Calculated properties

| Formula | Case | Theory | Remark | Result |
|---|---|---|---|---|
| amorphous InGaZnO4 surface with OH at an areal density of 6.9 nm⁻² | Cl atom (bonded to Mo, and to Ga of the surface; accepting an H bond from O) of intact adsorbed MoO2Cl2, adsorbed at a surface density of 0.86 × 10¹⁴ per cm² | r2SCAN ΔSCF on r2SCAN+rVV10 geometries | its lab check passed, but had no case like this; one small patch, and a learned potential made the glass; the surface is metastable, as it has a lower form; partly dissociated, with a bond stretched by over 18%; at best metastable, as a reacted form is lower; a bond of the surface opens | Cl 2p3/2 binding energy (referenced to the vacuum level of the adsorbate-free surface, calibrated to one measured line) 203.61 eV |
| clean Ru(0001) surface | Cl atom (bonded to Si, and to Ru of the surface; one of 2 alike) of intact adsorbed Si(nPr)Cl3, adsorbed at a surface density of 0.99 × 10¹⁴ per cm² | PBEsol ΔSCF on r2SCAN+rVV10 geometries | its lab check passed, but had no case like this; at best metastable, as a reacted form is lower | Cl 2p3/2 core-electron binding energy (CEBE) from E_F on a scale anchored to one measured line 200.23 eV |
| hydroxylated monoclinic HfO2(-111), with 2.3 terminal OH and 2.3 bridging OH per nm² | Cl atom (bonded to Ta; Cl-Ta 2.32 Å; one of 2 alike) of intact adsorbed TaCl5, coverage 0.76 per nm² | HSE06 ΔSCF on r2SCAN+rVV10 geometries | its lab check passed, but had no case like this; a bond of the surface opens | Cl 2p3/2 binding energy (referenced to the vacuum level of the adsorbate-free surface, calibrated to one measured line) 204.12 eV |
| clean (0001)-oriented α-Al2O3 surface | Cl atom (bonded to Al of the surface; Cl-surface Al 2.13 Å) of the adsorbed product of the step HfCl3* → HfCl2* + Cl* (earlier: HfCl4 dissociates at its bond to Cl), adsorbed at a surface density of 0.73 × 10¹⁴ per cm² | HSE06 ΔSCF on r2SCAN+rVV10 geometries | its lab check passed, but had no case like this; the product may have lower forms | Cl 2p3/2 binding energy (referenced to the vacuum level of the adsorbate-free surface, calibrated to one measured line) 203.07 eV |
| bare β-Si3N4(0001) | Cl atom (in Cl3Si; bonded to Si, and to Si of the surface) of reacted SiCl4 (split into Cl3Si (on N and Si) and Cl (on Si)), coverage 0.67 per nm² | r2SCAN ΔSCF on r2SCAN+rVV10 geometries | its lab check passed, but had no case like this; the surface is metastable, as it has a lower form; other products may be lower | Cl 2p3/2 binding energy (referenced to the vacuum level of the adsorbate-free surface, calibrated to one measured line) 206.66 eV |
| (101) face of alpha-cristobalite SiO2 carrying 4.9 hydroxyls per square nanometre as single silanols | Cl atom (in C10H10ClHf; bonded to Hf; accepting 2 H bonds from O) of the adsorbed product of the step O-H* + HfCp2Cl2 → O-Hf(C5H5)2Cl* + HCl, adsorbed at a surface density of 0.61 × 10¹⁴ per cm² | HSE06 ΔSCF on r2SCAN+rVV10 geometries | its lab check passed, but had no case like this; the product may have lower forms | Cl 2p3/2 binding energy (referenced to the vacuum level of the adsorbate-free surface, calibrated to one measured line) 204.81 eV |
| bare Si(100), with buckled dimers (p(2×2)) | Cl atom (bonded to Si of the surface) of reacted SiH2Cl2 (split into ClH2Si (on Si) and Cl (on Si)), coverage 0.85 per nm² | r2SCAN ΔSCF on r2SCAN+rVV10 geometries | its lab check passed, but had no case like this; other products may be lower | Cl 2p3/2 binding energy (referenced to the vacuum level of the adsorbate-free surface, calibrated to one measured line) 204.06 eV |
| clean Mo(110) surface | Cl atom (bonded to B, and to Mo of the surface; one of 3 alike) of intact adsorbed BCl3, adsorbed at a surface density of 0.89 × 10¹⁴ per cm² | PBEsol ΔSCF on r2SCAN+rVV10 geometries | its lab check passed, but had no case like this; at best metastable, as a reacted form is lower | Cl 2p3/2 core-electron binding energy (CEBE) from E_F on a scale anchored to one measured line 199.74 eV |
| AlN(10-10) with 1 ML of OH on Al and 1 ML of H on N (1 ML = one per top-layer atom of that element) | Cl atom (in Cl3Hf; bonded to Hf; one of 3 alike) of the adsorbed product of the step O-H* + HfCl4 → O-HfCl3* + HCl, adsorbed at a surface density of 1.08 × 10¹⁴ per cm² | r2SCAN ΔSCF on r2SCAN+rVV10 geometries | its lab check passed, but had no case like this; the surface is metastable, as it has a lower form; the product may have lower forms | Cl 2p3/2 binding energy (referenced to the vacuum level of the adsorbate-free surface, calibrated to one measured line) 203.49 eV |
| clean Cu(111) surface | Cl atom (in Cl5Si2; bonded to Si; Cl-Si 2.12 Å; one of 3 alike) of reacted Si2Cl6 (split into Cl5Si2 (on Cu) and Cl (on Cu)), adsorbed at a surface density of 1.14 × 10¹⁴ per cm² | r2SCAN ΔSCF on r2SCAN+rVV10 geometries | its lab check passed, but had no case like this; other products may be lower | Cl 2p3/2 core-electron binding energy (CEBE) from E_F on a scale anchored to one measured line 198.92 eV |
| Ir(111)-(2×2) with 0.25 ML of O in fcc sites | Cl atom (bonded to 2 Ir of the surface) of reacted SiMeCl3 (split into CH3Cl2Si (on Ir and O) and Cl (on Ir)), adsorbed at a surface density of 0.98 × 10¹⁴ per cm² | PBEsol ΔSCF on r2SCAN+rVV10 geometries | its lab check passed, but had no case like this; other products may be lower | Cl 2p3/2 core-electron binding energy (CEBE) from E_F on a scale anchored to one measured line 198.24 eV |